Within rev-vdW-DF2, N2H4* + I* -> NH2NH* + HI* on Mo (111) is found to have a N–H distance in the transition state, breaking bond of 3.00 Å, a dTS(H-I), forming bond of 1.73 Å, a ν‡ (magnitude of the imaginary frequency, fixed slab) of 67 1/cm, a net Bader charge of the adsorbate at the transition state of -0.54 e and a ZPE correction to the forward barrier of -0.23 eV.